Calculated properties

At the GGA-PBEsol level, HfV2SiC4 (space group P3m1) (at 16 GPa) shows a mean atomic volume of 11.0 Å^3/atom.
At the GGA-PBEsol level, 21R-SiC (space group R3m) (+2.25% shear strain between [1-100] and [11-20]) shows a CBM effective mass of 0.43 m_e. In experiments on unstrained SiC (α, wurtzite, P63mc), the electron mass is 0.6 m_e.
According to PBEsol+DMFT, trigonal V₃NbAl₂N₂ (space group P3m1) has a highest long-lived on-site d-electron moment in the paramagnetic (PM) phase of 0.357 μ_B, a largest equal-time local magnetic moment of any d shell of 1.889 μ_B and an effective mass enhancement of 1.336.
At the r²SCAN level, VRu8 (space group I4/mmm) shows a mean atomic volume of 13.5 Å^3/atom.